Ca1 Dy2 N6 Ta2 W1 (space group Cmcm, no. 63) (temperature: 300, mass of: Ca, mass: 173.0) was studied in Boltzmann equation in r2SCAN, with Ca's mass set to 173, where its Tr(κph)/3 at T = 300 K from the phonon Boltzmann equation at the r2SCAN level, with one atomic species assigned a different mass equals 33.76 W m⁻¹ K⁻¹, its phonon thermal conductivity κph in the highest-κ direction at 300 K, from the Boltzmann equation with r2SCAN and a modified mass for one element equals 38.93 W m⁻¹ K⁻¹, its minimum over directions of the lattice thermal conductivity κl at 300 K from r2SCAN Boltzmann transport with mass substitution on one element equals 25.34 W m⁻¹ K⁻¹, its r2SCAN-BTE phonon thermal conductivity anisotropy factor (highest/lowest direction) at 300 K after changing the atomic mass of one element equals 1.54, its isotopically pure average lattice thermal conductivity at 300 K (r2SCAN, BTE, one element's mass changed) equals 38.47 W m⁻¹ K⁻¹ and its mean relative phonon linewidth at 300 K (BTE, r2SCAN, one element's mass changed) equals 0.43 %.

Al6 Ge5 (space group R-3c, no. 167) was studied in DFT (r2SCAN), where its density ρ equals 3.95 g/cm3, its E_compound − E_competing phases equals 47 meV atom⁻¹ and its E_coh per atom equals 3.68 eV atom⁻¹.

Within r2SCANh, O3 Pa1 Tl1 (space group Pm-3m, no. 221) is found to have a volume per atom of 16.7 Å3/atom.

Cd1 Hf2 N4 Zn1 (space group R3m, no. 160) was studied in hybrid DFT (HSE06), where its calculated band-gap energy equals 2.50 eV.

Within DFT (r2SCAN), In1 Se3 Zr1 (space group R-3, no. 148) is found to have a density ρ of 4.73 g/cm3, an E_compound − E_competing phases of 94 meV atom⁻¹ and an E_coh per atom of 4.26 eV atom⁻¹.

Br3 In1 Mg1 (space group Pnma, no. 62) was studied in hybrid DFT (HSE06), where its calculated lowest direct bandgap equals 2.88 eV.

Within phonons alone in r2SCAN, at 300 K, Ge2 Mg1 Tb2 (space group P4/mbm, no. 127) is found to have an electron mean free path λ at 300 K (r2SCAN) of 9.7 nm.

Br4 Cd1 Te1 Zn2 (space group I-4m2, no. 119) was studied in DFT (r2SCAN), where its bulk elastic modulus equals 12 GPa.

ScCm7Mo6O30 (space group P1, no. 1) was studied in r2SCAN+U, where its volume per atom equals 12.8 Å3/atom.

CaMgAg5 (space group I-4m2) was studied in phonons alone in r2SCAN, at 300 K, where its electron MFP at 300 K equals 19.5 nm.

Within r2SCAN+U, MoBO3 (space group R-3c) (temperature: 300) (remark: without scattering by spins) is found to have a maximum directional κL at 300 K from the r2SCAN+U phonon Boltzmann transport equation of 39.20 W m⁻¹ K⁻¹, a κl,avg (300 K, isotopically pure, BTE, r²SCAN+U) of 40.66 W m⁻¹ K⁻¹, a lattice thermal conductivity along the a axis at 300 K from the Boltzmann transport equation with r2SCAN+U of 39.20 W m⁻¹ K⁻¹, a b-axis κL at 300 K from the phonon BTE with r2SCAN+U of 39.20 W m⁻¹ K⁻¹ and a r²SCAN+U Boltzmann transport lattice thermal conductivity κ_lat along [001] at 300 K of 34.41 W m⁻¹ K⁻¹.

Within DFT (r2SCAN), moissanite-6H (silicon carbide) is found to have an elastic shear modulus of 203 GPa and a modulus of elasticity of 469 GPa. Experimentally, it has a shear modulus of 183 GPa (α (mainly 6H), ceramic, pressureless sintered with B, residual graphite, density 3.163 g/cm3, ultrasonic wave speeds) and a Young's modulus of 410 GPa (α (mainly 6H), ceramic, 99.3% dense, sintered with 3700 ppm B, minor graphite).